With PBEsol, we obtain for CoAs₂O₆ (P-31m, No. 162) a heat of formation of -1.18 eV/atom.

Calculations on In₃Ga₂BAs₆ (P3m1, No. 156) with SG4 yield a heat of formation of 0.02 eV/atom.

Calculations on TaAu₃ (Pmmn, No. 59) with r2SCAN yield a heat of formation of -0.01 eV/atom.

Calculations on KCuBi₂O₂Se₂ (P-4m2, No. 115) with PBEsol yield a heat of formation of -0.61 eV/atom.

Calculations on SbOCl (P4/nmm, No. 129) with r2SCAN yield a heat of formation of -1.26 eV/atom. When SbOCl (monoclinic, P21/c) is measured, the formation enthalpy is -380 kJ/mol (298 K).

Calculations on NbMoCo10 (R-3) with BEEF-vdW yield a heat of formation of 0.05 eV/atom.

With r2SCAN, we obtain for Ba4Hg2AsP3 (P1) (P1 order with 44% unlike pairs) a heat of formation of -1.01 eV/atom.

With r2SCAN, we obtain for YCr₂AlO₆ (R3, No. 146) a heat of formation of -2.93 eV/atom.